DFT results

[PBEsol on HSE06 geometries] gallium monoarsenide, chromium-on-gallium substitution (CrGa), charge -1, spin 2, about Cs symmetry, nucleus: Ga with 4 As at 2.41 to 2.46 Å, 4.07 Å from the atom with the most spin (remark: the isotropic part lacks core polarization): ⁶⁹Ga isotropic hyperfine coupling = 48.5 MHz, axial hyperfine coupling constant b of ⁶⁹Ga (with A∥ = a + 2b) = 0.66 MHz
[PBEsol on HSE06 geometries] monoclinic gallium sesquioxide, titanium-on-gallium substitution (TiGa), charge 0, spin 1/2, on the Ga site with 6 O at a mean 2.00 Å, about Cs symmetry, nucleus: Ga with 4 O at 1.82 to 1.86 Å, 3.32 Å from the atom with the most spin, mean of 2 alike (remark: rough, as it's sensitive to the k-mesh; the isotropic part lacks core polarization): ⁶⁹Ga isotropic hyperfine coupling = 14.0 MHz, axial hyperfine coupling constant b of ⁶⁹Ga (with A∥ = a + 2b) = 0.92 MHz